Mg2IrH2 (Cmmm) | DFT (r2SCAN) | λ⟨ω²⟩ (r2SCAN): 1009 meV² | ω_log (r2SCAN): 30.7 meV